Calculated properties

compound & symmetry & system & method & remark & CBM depth below vacuum [eV] \\
\hline
YHfCoAs2 & P6_3mc & (11-20) slab, t_film = 8.0 Å & HSE06 & - & 3.59 \\
ordered ReS0.5Se1.5 & P-1 & two-dimensional (2D) nanosheet, 3-layer & r2SCAN+D3(BJ) & - & 4.17 \\
SrMg2As2 & P-3m1 & (10-11) surface, 10.1 Å film & BEEF-vdW & - & 2.70 \\
CaRhSiN & P4/nmm & (100) surface, 3.9 Å film & r2SCAN & - & 3.36 \\
CsZnInP2 & C2/m & (100) slab, t_film = 13.3 Å & HISS+SOC & - & 2.54 \\
Sn3Se2S4 & P-1 & two-dimensional (2D) nanosheet, number of layers: 1 & r2SCAN+D3(BJ) & - & 5.14 \\
InSb2S4F & - & Ge_Sb center (5-fold site) in a sheet, substitution level 1/8 & r2SCAN+D3(BJ)-ATM & doubtful & 5.02 \\
Ge2O3 & - & S substituting for O in a sheet, 1 in 18 & PBEsol & doubtful & 2.60 \\
BeH2 & I-42d & (110) slab, t_film = 8.3 Å & HSE06 & - & 3.13 \\
La2SnO5 & Pbam & (100) surface, 9.8 Å film & PBEsol+D3 & - & 3.82 \\
Al2BAs3 & Imm2 & (100) slab, t_film = 11.2 Å & HISS+SOC & - & 4.13 \\
ordered CdSn0.5Ge0.5As2 & I-42m & (100) slab, t_film = 14.7 Å & GAM & - & 4.65 \\
PbSnSSe & R-3m & (10-10) slab, t_film = 3.6 Å & PBEsol & - & 3.90 \\
Hg3S2Se & P3m1 & (11-20) slab, t_film = 8.4 Å & LDA & doubtful: the cells may differ in a second way, such as a distortion that only some of them made, so their differences needn't come from the stated change & 5.06 \\
KTlCl4 & I4_1/a & (001) slab, t_film = 15.1 Å & PBEsol+D3(BJ) & - & 5.02 \\
CdAlSbS & R3m & (11-20) slab, t_film = 10.6 Å & PBEsol+D3(BJ) & - & 4.03 \\